DFT results

We ran r2SCAN+rVV10 on Ni4Co3V9B18N18Cl32 (space group Cm) and found that its cell volume per atom is 16.4 Å³/atom.
We ran r2SCAN+rVV10 on Co$_{2}$PdBi (space group I4/mmm) and found that its maximum local magnetic moment is 1.90 Bohr magnetons, its μ$_{0M}$ is 0.70 T, its absolute value of the spin polarization at E$_{F}$ is 53 % and its lowest energy among non-FM spin configurations, referenced to FM is 25 meV per magnetic atom.
We ran r2SCAN on BaSiBi2 (space group P-1) and found that its cell volume per atom is 35.4 Å³/atom.
We ran r2SCAN on Cr2GaC (space group P63/mmc) and found that its elastic shear modulus is 89 GPa and its Young's modulus is 222 GPa.
When Fe$_{14}$CoGe (space group Cmmm) is calculated with r2SCAN, the magnetic moment is 2.41 μ_B/atom.
When Y$_{2}$FeNi$_{9}$ (space group Immm) is calculated with r2SCAN, the crystal density is 7.85 g/cc, the energy above the convex hull of competing phases is 7 meV atom⁻¹, the E$_{coh}$ is 4.85 eV atom⁻¹ and the Fermi-level density of states is 0.72 per eV per atom.
When an InSn$_{2}$Sb(112) slab (space group I$\bar{4}$2d) is calculated with r2SCAN+rVV10, the surface formation energy is 0.53 J/m2.
When YScAl2O6 (space group C2/c) is calculated with HSE06, the computed E$_{gap}$ is 6.54 eV.
We ran r2SCAN+rVV10 on Zr(CO$_{3}$)$_{2}$ (space group Amm2) and found that its cell volume per atom is 13.6 Å³/atom.
When CrGe$_{4}$ (space group Pmma) is calculated with r2SCAN, the cell volume per atom is 20.8 Å³/atom.
When NiPd$_{3}$ (space group Pm$\bar{3}$m) is calculated with r2SCAN, the crystal density is 11.20 g/cc, the energy above the convex hull of competing phases is 51 meV atom⁻¹, the E$_{coh}$ is 4.21 eV atom⁻¹ and the Fermi-level density of states is 1.29 per eV per atom.
We ran HSE06 on Cr$_{5}$O$_{12}$ (space group R$\bar{3}$c) and found that its computed E$_{gap}$ is 3.19 eV.
We ran r2SCAN+DMFT at 600 K with a fixed double counting on NaCaCo2N2 (space group P42/nnm) (double counting: fixed, bands: r2scan, kelvin: 600) and found that its smaller of the magnetic-ion shares of the valence and conduction band edge states in DMFT, taken as 0 when no gap exists or a wide band sets it is 0.00 %.
We ran r2SCAN+rVV10 on PtIn$_{2}$Te$_{5}$ (space group P$\bar{3}$m1) and found that its magnetic moment is 0.00 μ_B/atom.
When tungstenite (WS$_{2}$) (space group P6$_{3}$/mmc) (scheme: MBD-FI, parts: layers) is calculated with HSE06+MBD-FI (on r2SCAN+D4's structures), the exfoliation energy at the HSE06+MBD-FI level is 18.6 meV/Å².
When BiV$_{3}$O$_{6}$ (space group P2$_{1}$/c) is calculated with r2SCAN+U+rVV10, the crystal density is 6.74 g/cc and the energy above the convex hull of competing phases is 32 meV atom⁻¹.